First-principles data

Formula, System, Method, Remark, Result
low-density amorphous structure of InGaZnO4 at 4.75 grams per cubic centimetre, "Ga atom (bonded to 4 O; 3.51 Å from the defect) at an O vacancy holding one H (charge -1; as H on metal; the missing O was bonded to 2 Ga and 1 Zn; nearest metals Zn at 1.7 Å, Ga at 1.7 Å, Ga at 2.9 Å, Ga at 3.5 Å and In at 3.8 Å)", LAK on r2SCAN geometries, "such values missed their lab check; a learned potential made the glass; metals trap two of the electrons, and in HSE06 such forms are almost never as stable as charge +1", ⁷¹Ga quadrupolar coupling constant C_Q 10.6 MHz
"amorphous multicomponent oxide with In, Ga and Zn cations in a mole ratio of 1:3:2", "Ga atom (bonded to 4 O; 2.59 Å from the defect) at an O vacancy (charge 0; the missing O was bonded to 1 In, 1 Ga and 1 Zn; nearest metals Zn at 1.7 Å, In at 2.0 Å, Ga at 2.6 Å, Zn at 3.2 Å and Ga at 3.6 Å)", HSE06 on r2SCAN geometries, such values missed their lab check; a learned potential made the glass, ⁷¹Ga quadrupolar coupling constant C_Q 20.5 MHz
"amorphous multicomponent oxide with In, Ga and Zn cations in a mole ratio of 3:1:2", "Ga atom (bonded to 5 O; 2.40 Å from the defect) at an O vacancy (charge +2; the missing O was bonded to 2 In and 1 Ga; nearest metals Ga at 2.4 Å, In at 2.6 Å, Ga at 3.2 Å, In at 3.3 Å and Zn at 3.4 Å)", r2SCAN meta-GGA, such values missed their lab check; a learned potential made the glass, ⁷¹Ga quadrupolar coupling constant C_Q -14.5 MHz; electric field gradient asymmetry parameter 0.80
amorphous In-Ga oxide (In:Ga = 1:5), "Ga atom (bonded to 5 O at 1.87 to 1.95 Å), defect-free, quenched sample 2", HSE06 on r2SCAN geometries, such values missed their lab check; a learned potential made the glass, ⁷¹Ga quadrupolar coupling constant C_Q 7.6 MHz
amorphous Ga2O3, "Ga atom (bonded to 5 O at 1.90 to 2.01 Å) (the lower in coupling of 2 such), defect-free, quenched sample 4", r2SCAN with semicore states, such values missed their lab check; a learned potential made the glass, ⁷¹Ga quadrupolar coupling constant C_Q 11.7 MHz